Sn3SeI2Br2 in P-3m1 by hybrid DFT (HSE06) => calculated bandgap energy 1.26 eV
Ag3Rb2CsAs2 in R-3m by hybrid DFT (HSE06) => calculated bandgap energy 1.83 eV
Cs2BrClF2 in I4mm by hybrid DFT (HSE06) => calculated bandgap energy 4.28 eV
CaB5As in P4mm by DFT (r2SCAN) => calculated bandgap energy 0.00 eV
RbZnCO3F in P-6 by DD-r2SCANH with spin-orbit coupling => calculated bandgap energy 8.86 eV
SbO(OH) in Cmc21 by r2SCAN+D4 => calculated bandgap energy 2.84 eV
Rb2RhInH6 in Fm-3m by hybrid DFT (HSE06) => calculated bandgap energy 1.47 eV
K2SeBr2Cl4 in I4/m by hybrid DFT (HSE06) => calculated bandgap energy 2.80 eV
PbIO3F in Pca21 by G0W0 with spin-orbit coupling => calculated bandgap energy 4.95 eV
AgCuBa3 in P-6m2 by DFT (r2SCAN) => calculated bandgap energy 0.00 eV
VNa2O2N in Cmc21 by hybrid DFT (HSE06) => calculated bandgap energy 3.61 eV
BaSrTi2O6 in Cm by DD-r2SCANH with spin-orbit coupling => calculated bandgap energy 4.04 eV [experiment: Ba0.5Sr0.5TiO3 (alloy, Pm-3m): optical gap 3.96 eV (film)]
Hg2GeS4 in P-42m by DFT (r2SCAN) => calculated bandgap energy 1.32 eV
AgRb2As in Cmcm, start: r²SCAN by GW (G₀W₀@r2SCAN) => calculated bandgap energy 2.16 eV
BeLiSb in F-43m by DFT-PBEsol => calculated bandgap energy 1.01 eV
Ho4O5Cl2 in R-3m by hybrid DFT (HSE06) (remark: 4f levels left out) => calculated bandgap energy 5.81 eV